DFT results

ordered In0.5Ga0.5S [#186]
functional: PBE+D3(BJ)
ΔEf: -0.64 eV/atom

alpha-silicon nitride [#159], Ga_Si (site 1 of 2), 1 out of 12
functional: DFT (LDA)
remark: doubtful: it includes the strain energy of another functional's geometry
ΔE_sub: 3.93 eV

Zn3SO6 [#146]
functional: DFT-PBEsol
lattice parameter a: 5.029 angstrom
lattice constant c: 13.75 angstrom

zinc-blende gallium antimonide [#216]
functional: DFT (LDA)
volume per atom: 27.8 Å³/atom

rock-salt hafnium carbide
functional: SevenNet-l3i5 (machine-learned potential)
volume per atom: 12.6 Å³/atom

ZnO (zinc oxide) [#216]
functional: DFT-PBEsol
longitudinal sound velocity vl (polycrystalline): 5.877 km s⁻¹
polycrystalline shear wave velocity: 2.609 km s⁻¹
elastic-constant Debye temperature TD: 384.6 K
measured: ZnO (P63mc): longitudinal speed of sound 6340 m/s; ZnO (wurtzite, P63mc): transverse speed of sound 2945 m/s; ZnO (zincite, P63mc): Debye temperature 410 K (polycrystal, 298 K, from elastic constants, 99% dense)

TaHfS2TeSe, ultrathin sheet
functional: DFT (LDA)
remark: doubtful
density of states within about 0.4 eV of the Fermi energy: 0.402 states/eV per atom

Pd4NaKO6 [#160]
functional: HSE06@PBE
theoretical bandgap: 1.58 eV